[HISS] V_Si + 4 H near the Si3N4/Si(001) interface, 3.8 Å from interface 1 on the Si side (remark: one site in one model; not checked against measurements): energy released on binding 4 free H atoms at constant charge +1 = 11.99 eV
[RPBE on r²SCAN geometries] SiTi [Pnma, No. 62], Sb diffusion by exchange with a vacancy, on the Si site, paired with a V_Si, axes b < c < a (remark: not checked against measurements): vacancy–solute binding energy, positive for attraction = 1.02 eV
[HSE] hafnium substituting for zinc together with added hydrogen near the amorphous Al2O3/amorphous InGaZn4O7 interface, 2.3 Å into the a-InGaZn4O7 from interface 1 (remark: one site in one model; its depth differs with its charge; not checked against measurements): H dissociation energy to interstitial H 6.9 Å into a-InGaZn4O7, E_F at the VBM of a-InGaZn4O7 = -0.72 eV, energy to release H to an interstitial site 6.9 Å into amorphous InGaZn4O7, Fermi level at mid-gap of amorphous InGaZn4O7 = -0.72 eV
[PBEsol on HSE06 geometries] GaN, O atom occupying a N lattice site complexed with a Fe atom occupying a Ga lattice site (O_N–Fe_Ga), charge +1, spin 5/2, about Cs symmetry, nucleus: Fe with 3 N at 1.94 Å and 1 O at 2.03 Å, part of the defect and with the most spin (remark: transition-metal guests' couplings missed their lab check; the orbital term is left out, and may be large): isotropic hyperfine constant a of iron-57 = -9.45 MHz, axial component T of the ⁵⁷Fe hyperfine tensor (A∥ = a_iso + 2T) = -0.06 MHz
[ωB97M-V//ωB97X-D3(BJ)] the gas-phase protolysis Al(CH3CH(CH3)O)(CH3)2 + N2H4 → Al(CH3CH(CH3)O)(NH2NH)(CH3) + CH4: quantum tunnelling correction factor at 100 °C from the Eckart model for the highest transition state = 4, quantum tunnelling correction factor at 200 °C from the Eckart model for the highest transition state = 2.3, quantum tunnelling correction factor at 300 °C from the Eckart model for the highest transition state = 1.8, quantum tunnelling correction factor at 400 °C from the Eckart model for the highest transition state = 1.5
[harmonic transition-state theory on optB88-vdW//rev-vdW-DF2] AlCl3* → AlCl2* + Cl* on Al/Ni-terminated NiAl(110) with 2.4 acac per nm², 1.64 nm² cell, acac: acetylacetonate (remark: the same calculation in rev-vdW-DF2 missed its lab check on clean surfaces' barriers; the saddle has no imaginary mode on a rigid slab; may be too fast, as any rise to the separated fragments isn't counted): log10 of the rate constant of the forward reaction in s⁻¹ at 200 °C = 9.4, log10 of the rate constant of the forward reaction in s⁻¹ at 300 °C = 9.9, log10 of the rate constant of the forward reaction in s⁻¹ at 400 °C = 10.2, log10 of the unblocked reaction probability per gas-surface encounter at 300 °C (no blocking by the layer) = 0.0
[r²SCAN with half a core hole] amorphous In-Ga oxide (In:Ga = 2:1), mean spectrum of 8 random O atoms, defect-free, quenched sample 2, 1 eV broadening, energy scale calibrated to ZnO's measured peak (remark: such values missed their lab check; a learned potential made the glass): O K-edge onset energy (σ = 0.25 Mb) = 531.83 eV, center of gravity of the O K-edge absorption from 528 to 548 eV = 538.75 eV, X-ray absorption peak energy E_p (O K edge, 1st of 2 peaks) = 534.5 eV, O K-edge NEXAFS peak energy (2nd peak out of 2) = 538.5 eV
[DD-PBE0 on HSE06 geometries] 3C-CSi, B atom occupying a Si lattice site complexed with a B atom occupying a C lattice site (B_Si–B_C), 3C polytype, charge -1, spin 1/2, about C3v symmetry, nucleus: C with 4 Si at 1.88 to 1.92 Å, 3.15 Å from the atom with the most spin, mean of 3 alike: ¹³C isotropic hyperfine parameter a_iso = 11.1 MHz, ¹³C anisotropic hyperfine parameter b (A∥ = a + 2b) = 3.15 MHz, atomic spin population (Voronoi partitioning) = 0.029 electrons
[r²SCAN on HSE06 geometries] bixbyite In2O3 [Ia-3, No. 206], Zn atom occupying an In lattice site complexed with a Mg atom occupying an In lattice site (Zn_In–Mg_In), charge -1, spin 1/2, on the In site with 6 O at a mean 2.18 Å and the In site with 6 O at a mean 2.19 Å, about C1 symmetry, nucleus: Mg with 6 O at 2.10 to 2.18 Å, part of the defect, 2.18 Å from the atom with the most spin (remark: this charge is never the stable one): C_Q(²⁵Mg) = 5.36 MHz, atomic spin population (Voronoi partitioning) = -0.005 electrons
[r²SCAN] monoclinic HfO2 [P21/c], Mg on Hf's site next to Sc on Hf's site, in its lowest form at each charge (remark: not checked against measurements): relaxation volume in charge state -1 with the Fermi level at the valence band maximum = 0.9 Å3, charge-state -1 relaxation volume, Fermi level pinned to the conduction band edge = 0.0 Å3, strain derivative of the defect formation energy, dE_f/dε, for biaxial tension in the (001) plane, q = -1, E_F at the VBM = -15 meV/%, strain derivative of the defect formation energy under uniaxial tension along [100], charge state -1, Fermi level at the VBM = -74 meV/%
[GGA-PBEsol] cation-codoped polar orthorhombic ZrO2 containing Si (3.12% of cation sites) and Sn (3.12% of cation sites), stress-free, one SQS (Zr30SiSnO64), homogeneous switching, polar layers become spacers and spacers become polar (remark: the same calculation in r2SCAN+rVV10 missed its lab check; real films switch at far lower fields): intrinsic coercive field for forward switching, from the steepest slope of the energy path = 7.2 MV/cm, intrinsic switching field from the maximum slope of the energy path, backward = 5.5 MV/cm
[optB88-vdW//rev-vdW-DF2] c-C(CH2CH3)(SiI2)CHCHCHCH on CoSi2(110) with mixed Co/Si termination (remark: the same calculation in rev-vdW-DF2 missed its lab check; some starts fell apart, so it may be short-lived): formation energy w.r.t. CH4(g) + SiH4(g) + HI(g) + H2(g) = 3.41 eV
[rev-vdW-DF2] C2H6* → C2H5* + H* on the Mo/Si-terminated (110) surface of tetragonal MoSi2: C-H bond length in the transition state (breaking bond) = 1.71 angstrom, magnitude of the TS imaginary frequency with the slab atoms held fixed = 693 cm^-1, Bader charge on the adsorbate in the transition state (net) = -0.49 e, zero-point energy correction to the forward activation energy = -0.14 eV
[HSE06 + a hydrogenic model with r²SCAN's band mass] Al4Sb3As [P-43m], interstitial Li, an ordered alloy (remark: a lower state may be missing; spin-orbit coupling matters here, and is left out; this method missed its lab check): ε(+1/0) − E_v = 1.40 eV, E_c − ε(+1/0) = 0.02 eV
[HSE06 ΔSCF on r²SCAN+rVV10 geometries] α-cristobalite SiO2(101) with 4.9 single silanols per nm², surface O atom (bonded to Si, and to Ni of the adsorbate; 0.2 Å below the adsorbate-free surface's top heavy atom) beside the adsorbed product of the step O-H* + Ni(acac)2 → O-Ni(acac)* + Hacac, coverage 0.61 per nm² (remark: its lab check passed, but had no case like this; the product may have lower forms): binding energy E_b of the oxygen 1s level with respect to the vacuum level of the surface without adsorbates (calibrated to one measured line) = 535.95 eV, O 1s chemical shift referenced to the substrate's own O 1s line = -2.00 eV
[HSE06 on r²SCAN geometries] fluorine-doped rutile GeO2 (P42/mnm), 2.08% O-site substitution, 1.5×10²¹ cm⁻³, neutral dopants arranged periodically, fixed undoped r2SCAN cell, without spin-orbit interaction (remark: this method missed its lab check): absorption-edge blueshift of the pristine host in the rigid-band approximation (RBA) at equivalent electron doping = 1.543 eV, electron optical mass (pristine host, rigid-band model, same carrier concentration) = 0.471 m0, bare plasma frequency ω_p of the pristine host under rigid-band n-type doping to the same carrier density = 2.09 eV
[PBEsol on HSE06 geometries] monoclinic O2Zr [P21/c, No. 14], Hf atom occupying a Zr lattice site complexed with a Ge atom occupying a Zr lattice site (Hf_Zr–Ge_Zr), charge -1, spin 1/2, about C1 symmetry, nucleus: O with 3 Zr at 2.10 to 2.21 Å, 2.46 Å from the atom with the most spin (remark: this charge is never the stable one): Fermi contact hyperfine coupling a_iso of ¹⁷O = -27.9 MHz, anisotropic part b of the ¹⁷O hyperfine interaction (A∥ = a_iso + 2b) = -7.43 MHz, ¹⁷O C_Q = -0.95 MHz, atomic spin population (Voronoi partitioning) = 0.060 electrons
[r²SCAN] hexagonal La2O3 [P-3m1], N on O's site next to a vacancy of O, charge 0, at a 4-fold site of O and a 6-fold site of O, Cs symmetry, atom: the defect's N, with 4 La as neighbours: largest principal self-force constant with all other atoms frozen = 12.7 eV/Å², on-site force constant along the intermediate principal axis (all other atoms fixed) = 11.0 eV/Å², on-site force constant along the softest direction (all other atoms fixed) = 7.70 eV/Å²
[G0W0@ωB97X-D3(BJ)//ωB97X-D3(BJ)] gaseous SnH2(tBu), name: (tert-butyl)dihydridotin (remark: not checked against measurements): ionisation energy of occupied level 13, counted from the highest, degenerate levels grouped = 18.2 eV, ionisation energy of occupied level 14, counted from the highest, degenerate levels grouped = 22.4 eV, ionisation energy of occupied level 15, counted from the highest, degenerate levels grouped = 25.3 eV
[a collision-limit estimate on CCSD(T)//PBE0-D3(BJ) with Lindemann falloff] the gas-phase reaction Al(CH3)Cl2 → Al(CH3)Cl + Cl (remark: not checked against measurements): log10(k_max / s⁻¹) at 300 °C in 100 Pa N2, with k_max an upper bound on the rate constant = -28.2
[r²SCAN+rVV10] Zr adatom on Cu(110) (remark: the adatom is metastable, as it's lower once it enters or rearranges the surface): energy change on exchange with a surface atom = -0.666 eV
[RPBE//r²SCAN+rVV10] bulk solid CuCl [F-43m], etch reaction CuCl(s) + Hhfac(g) → Cu(hfac)(g) + HCl(g) (remark: only r2SCAN+rVV10 has a lab check's verdict): energy change of the overall reaction per etched atom = 1.49 eV
[r²SCAN + defect scattering theory] SiTa2 [I4/mcm, No. 140], missing Ta atom complexed with an O interstitial defect (V_Ta–O_i) (remark: not checked against measurements; spin-orbit coupling would change it): Δρ_0,avg/c in the dilute limit = 67.8 μΩ cm per at.%, a-axis residual resistivity per atomic percent in the dilute limit = 78.0 μΩ cm per at.%, Δρ_0,c per at.% in the dilute limit = 47.4 μΩ cm per at.%
[harmonic transition-state theory on optB88-vdW//rev-vdW-DF2] O2* → 2 O* on P-precovered Rh(111) (6.0 P/nm²), 1.01 nm² of surface per periodic cell (remark: the same calculation in rev-vdW-DF2 missed its lab check on clean surfaces' barriers; no saddle, as the path falls straight to the products; may be too fast, as any rise to the separated fragments isn't counted; a reactant or product has no intact minimum): log10 of the site-normalized backward rate constant in s⁻¹ at unit coverages, 300 °C = -18.5